Calculated properties

compound, symmetry, case, functional, remark, result
cubic GeSi, "F4̄3m, no. 216", "Si primary knock-on atom (PKA), bonded to 4 Ge, 144-atom cell at 0 K, kicked about 3° off [100], 53° from pointing at a bonded neighbour, on a line that passes 1.8 Å from the Ge atom 4.2 Å ahead, one trajectory after a recoil of 18.8 eV", r2SCAN molecular dynamics, -, distance of the primary knock-on atom (PKA) from its initial position at 3.99 fs 0.45 Å; distance of the primary knock-on atom (PKA) from its initial position at 5.01 fs 0.56 Å; distance of the primary knock-on atom (PKA) from its initial position at 8.22 fs 0.89 Å; distance of the primary knock-on atom (PKA) from its initial position at 11.67 fs 1.23 Å; distance of the primary knock-on atom (PKA) from its initial position at 16.65 fs 1.67 Å; distance of the primary knock-on atom (PKA) from its initial position at 24.25 fs 2.35 Å
cubic magnesia (MgO), "Fm3̄m, no. 225", "Mg primary knock-on atom (PKA), bonded to 6 O, 184-atom cell at 0 K, kicked along [-0.03 0.87 1], 41° from pointing at a bonded neighbour, on a line that passes 0.2 Å from the Mg atom 3.0 Å ahead, one trajectory after a recoil of 39.1 eV", r2SCAN molecular dynamics, -, distance of the primary knock-on atom (PKA) from its initial position at 3.19 fs 0.56 Å; distance of the primary knock-on atom (PKA) from its initial position at 4.48 fs 0.77 Å; distance of the primary knock-on atom (PKA) from its initial position at 7.13 fs 1.19 Å; distance of the primary knock-on atom (PKA) from its initial position at 10.03 fs 1.59 Å; distance of the primary knock-on atom (PKA) from its initial position at 15.4 fs 2.05 Å; distance of the primary knock-on atom (PKA) from its initial position at 22.81 fs 2.15 Å
hexagonal aluminium nitride (AlN), "P6₃mc, no. 186", "N primary knock-on atom (PKA), wurtzite structure, bonded to 4 Al, 192-atom cell at 0 K, kicked about 3° off the line of one of its bonds, away from that neighbour, 68° from pointing at a bonded neighbour, 106° from the c axis, on a line that passes 1.4 Å from the N atom 4.1 Å ahead, one trajectory after a recoil of 22.6 eV", r2SCAN molecular dynamics, -, distance of the primary knock-on atom (PKA) from its initial position at 26.63 fs 3.30 Å; distance of the primary knock-on atom (PKA) from its initial position at 38.9 fs 4.20 Å; distance of the primary knock-on atom (PKA) from its initial position at 58.54 fs 4.65 Å; distance of the primary knock-on atom (PKA) from its initial position at 89.65 fs 4.96 Å; distance of the primary knock-on atom (PKA) from its initial position at 129.98 fs 4.62 Å; distance of the primary knock-on atom (PKA) from its initial position at 195.15 fs 4.81 Å
hexagonal carborundum (SiC), "P6₃mc, no. 186", "Si primary knock-on atom (PKA), 4H polytype, on one of the polytype's inequivalent sites, bonded to 4 C, 192-atom cell at 0 K, kicked about 3° off the line of one of its bonds, towards that neighbour, 3° from pointing at a bonded neighbour, 109° from the c axis, on a line that passes 0.1 Å from the C atom 1.9 Å ahead, one trajectory after a recoil of 22.6 eV", r2SCAN molecular dynamics, -, distance of the primary knock-on atom (PKA) from its initial position at 37.84 fs 0.98 Å; distance of the primary knock-on atom (PKA) from its initial position at 55.08 fs 0.60 Å; distance of the primary knock-on atom (PKA) from its initial position at 83.94 fs 0.14 Å; distance of the primary knock-on atom (PKA) from its initial position at 124.76 fs 0.29 Å; distance of the primary knock-on atom (PKA) from its initial position at 186.19 fs 0.22 Å; distance of the primary knock-on atom (PKA) from its initial position at 276.23 fs 0.24 Å
cubic elemental silicon (Si), "Fd3̄m, no. 227", "Si primary knock-on atom (PKA), bonded to 4 Si, 144-atom cell at 0 K, kicked along [1 0.47 0.85], 16° from pointing at a bonded neighbour, on a line that passes 0.7 Å from the Si atom 2.3 Å ahead, one trajectory after a recoil of 14.3 eV", r2SCAN molecular dynamics, -, distance of the primary knock-on atom (PKA) from its initial position at 3.43 fs 0.34 Å; distance of the primary knock-on atom (PKA) from its initial position at 5.83 fs 0.56 Å; distance of the primary knock-on atom (PKA) from its initial position at 8.54 fs 0.77 Å; distance of the primary knock-on atom (PKA) from its initial position at 12.15 fs 0.96 Å; distance of the primary knock-on atom (PKA) from its initial position at 17.55 fs 1.09 Å; distance of the primary knock-on atom (PKA) from its initial position at 25.17 fs 1.19 Å
HfO2, -, "recoiling O atom, monoclinic baddeleyite structure, axes a < b < c, β = 99°, bonded to 4 Hf, 192-atom cell at 0 K, kicked along [-1 0.34 0.28], 20° from pointing at a bonded neighbour, on a line that passes 0.7 Å from the Hf atom 2.0 Å ahead, one trajectory after a recoil of 29.7 eV", r2SCAN molecular dynamics, the pseudopotentials are a few % off in the closest collision, distance of the primary knock-on atom (PKA) from its initial position at 28.26 fs 1.71 Å; distance of the primary knock-on atom (PKA) from its initial position at 42.46 fs 2.21 Å; distance of the primary knock-on atom (PKA) from its initial position at 61.99 fs 2.33 Å; distance of the primary knock-on atom (PKA) from its initial position at 92.83 fs 2.83 Å; distance of the primary knock-on atom (PKA) from its initial position at 140.58 fs 2.76 Å; distance of the primary knock-on atom (PKA) from its initial position at 210.61 fs 2.98 Å
trisilicon tetranitride (Si₃N₄), -, "N primary knock-on atom (PKA), β-Si3N4 structure, on a threefold axis, bonded to 3 Si, 182-atom cell at 0 K, kicked along [0.03 -0.27 0.24 1], 41° from pointing at a bonded neighbour, on a line that passes 0.9 Å from the N atom 2.7 Å ahead, one trajectory after a recoil of 17.2 eV", r2SCAN molecular dynamics, -, distance of the primary knock-on atom (PKA) from its initial position at 2.99 fs 0.45 Å; distance of the primary knock-on atom (PKA) from its initial position at 3.8 fs 0.55 Å; distance of the primary knock-on atom (PKA) from its initial position at 5.6 fs 0.77 Å; distance of the primary knock-on atom (PKA) from its initial position at 7.67 fs 0.97 Å; distance of the primary knock-on atom (PKA) from its initial position at 12.47 fs 1.32 Å; distance of the primary knock-on atom (PKA) from its initial position at 17.65 fs 1.53 Å
cubic germanium (Ge), "Fd3̄m, no. 227", "Ge primary knock-on atom (PKA), bonded to 4 Ge, 144-atom cell at 0 K, kicked along [-1 -0.32 -0.49], 54° from pointing at a bonded neighbour, on a line that passes 0.6 Å from the Ge atom 4.7 Å ahead, one trajectory after a recoil of 14.3 eV", r2SCAN molecular dynamics, -, distance of the primary knock-on atom (PKA) from its initial position at 58.34 fs 2.82 Å; distance of the primary knock-on atom (PKA) from its initial position at 91.8 fs 3.39 Å; distance of the primary knock-on atom (PKA) from its initial position at 133.47 fs 3.82 Å; distance of the primary knock-on atom (PKA) from its initial position at 200.97 fs 4.36 Å; distance of the primary knock-on atom (PKA) from its initial position at 298.44 fs 5.09 Å; distance of the primary knock-on atom (PKA) from its initial position at 447.39 fs 4.88 Å
aluminium oxide (Al₂O₃), -, "Al primary knock-on atom (PKA), corundum structure, bonded to 6 O, 190-atom cell at 0 K, kicked along [1 -0.12 -0.88 -0.05], 38° from pointing at a bonded neighbour, on a line that passes 0.8 Å from the Al atom 2.7 Å ahead, one trajectory after a recoil of 81 eV", r2SCAN molecular dynamics, -, distance of the primary knock-on atom (PKA) from its initial position at 407.78 fs 0.14 Å